We ran PW91 on Cd2SeTe in R-3m (shear strain of +4.5% between the [1-100] and [0001] directions) and found that its density of states within about 0.2 eV of the Fermi energy is 0.303 states/eV per atom and its mean magnitude of the group velocity on the Fermi surface is 4.279 10⁵ m/s.
When a sheet of MoS2 is calculated with PBE, the density of states within about 0.2 eV of the Fermi energy is 0.483 states/eV per atom.
We ran vdW-DF on the lithium titanium molybdenum oxide Li2TiMoO6 in P4/mmm (pressure: 20 GPa) (remark: doubtful) and found that its density of states within about 0.2 eV of the Fermi energy is 0.080 states/eV per atom.
When PdNi3GeSi3 in Pm is calculated with PBE, the density of states within about 0.2 eV of the Fermi energy is 0.335 states/eV per atom.
We ran r2SCAN on half-Heusler CoMnSb in F-43m (remark: doubtful) and found that its density of states within about 0.2 eV of the Fermi energy is 0.643 states/eV per atom, its mean magnitude of the group velocity on the Fermi surface is 3.425 10⁵ m/s, its spin polarization around the Fermi energy is 63.81 % and its largest local spin magnetic moment μ_spin is 3.752 μB.
When MoIr intermetallic in R-3m (ε_biax = +1.5% in the (0001) plane) is calculated with PBE, the density of states within about 0.2 eV of the Fermi energy is 0.832 states/eV per atom, the mean magnitude of the group velocity on the Fermi surface is 6.076 10⁵ m/s, the E(ε) − E(0) is 12.84 meV/atom and the average in-plane normal stress (+ tensile, − compressive) is 8.893 GPa.
We ran LAK on NiAs-type MoN (-4.5% [0001] uniaxial strain, lateral dimensions fixed) and found that its density of states within about 0.2 eV of the Fermi energy is 0.421 states/eV per atom and its mean magnitude of the group velocity on the Fermi surface is 7.383 10⁵ m/s.
When the gallium aluminum antimonide GaAlSb2 in Cm (shear strain of +1.12% between the [100] and [010] directions) is calculated with rSCAN, the density of states within about 0.2 eV of the Fermi energy is 0.364 states/eV per atom and the mean magnitude of the group velocity on the Fermi surface is 9.694 10⁵ m/s.
We ran PBEsol on the lanthanum silicide La3Si2 in P4/mbm and found that its density of states within about 0.2 eV of the Fermi energy is 1.150 states/eV per atom.
We ran r2SCAN on the cobalt nickel silicide CoNiSi4 in R-3m (biaxially strained by +2% in the (0001) plane, cell otherwise fixed) and found that its density of states within about 0.2 eV of the Fermi energy is 0.177 states/eV per atom, its E(ε) − E(0) is 13.45 meV/atom and its average in-plane normal stress (+ tensile, − compressive) is 8.242 GPa.
When LaHf3Bi5 intermetallic in P-62m (pressure: 1.5 GPa) is calculated with RPBE, the density of states within about 0.2 eV of the Fermi energy is 0.516 states/eV per atom.
When Sn4GeSi3 in R3m (ε_biax = -0.5% in the (0001) plane) is calculated with r2SCAN, the density of states within about 0.2 eV of the Fermi energy is 0.172 states/eV per atom.
When HfMoS3Te in P3m1 (ε_biax = -1% in the (0001) plane) is calculated with rev-vdW-DF2, the density of states within about 0.2 eV of the Fermi energy is 0.263 states/eV per atom, the E(ε) − E(0) is 2.776 meV/atom and the average in-plane normal stress (+ tensile, − compressive) is -2.043 GPa.
When the copper zinc selenide CuZnSe2 in R3m (ε_biax = -1% in the (0001) plane) is calculated with r2SCAN, the density of states within about 0.2 eV of the Fermi energy is 0.469 states/eV per atom, the mean magnitude of the group velocity on the Fermi surface is 4.500 10⁵ m/s, the E(ε) − E(0) is 1.633 meV/atom and the average in-plane normal stress (+ tensile, − compressive) is -1.216 GPa.
We ran PBEsol on Li2PbPAs in P4mm and found that its density of states within about 0.2 eV of the Fermi energy is 0.408 states/eV per atom.
We ran PW91 on the tungsten titanium silicide WTi3Si4 in Pm (-0.5% strain applied along the [100] axis) and found that its density of states within about 0.2 eV of the Fermi energy is 0.564 states/eV per atom.